Calculations on LiMgFeO3 (Imm2) (+0.75% uniaxial strain along [001]) with LDA+U yield a maximum site-projected spin moment of 3.985 Bohr magnetons.